Crystal; Theory; Work of separation [J/m²]; Shortest distance across [Å]; Interface dipole [eV]
MgSc2S4(110) grown on BP(110); r2SCAN+rVV10; 0.81; 1.92; -0.08